First-principles data

Calculations on AlInIrO6 (P-31c) with r2SCAN meta-GGA yield a shear modulus of 86.1 GPa, a Young's modulus (Y) of 223 GPa, a negative ratio of transverse to axial strain of 0.30, a crystal density of 7.26 g/cc, a bulk modulus of elasticity of 177 GPa and a universal anisotropy index (5G_V/G_R + K_V/K_R − 6) of 0.24.